Calculated properties

compound; space group; functional; shear elastic modulus [GPa]; Young's modulus [GPa]; Poisson's ratio (μ); crystal density [g/cm3]; B [GPa]; A_U
LaMgRh2Si2; P-3m1; r²SCAN; 63.9; 162; 0.27; 6.48; 114; 0.50
Co₃Mg₂O₈; P6₃mc; r2SCAN+U; 71.5; 187; 0.31; 4.60; 160; 0.45